First-principles data

[r2SCAN] Ge DB with Ge_2O backbonding near the Al₂O₃/Ge(001) interface, 0.3 Å into the Ge from interface 2, the lower (001) face of Ge against Al2O3, total charge 0, reaction: Ge-H + HF → Ge-F + H2 (remark: one path at one site in one model; not checked against measurements): ETS − [E(neutral passivated site) + E(HF, gas)] = 1.39 eV, total-energy change from separated reactants to separated products = -0.08 eV